{"formula": "P1 Sc5 Sn3", "sg": "P63/mcm", "xc": "DFT-r2SCAN", "electrons per atom (filled shells, P 3p)": 3.9, "band centre from the Fermi level (filled shells, P 3p) [eV]": -3.40}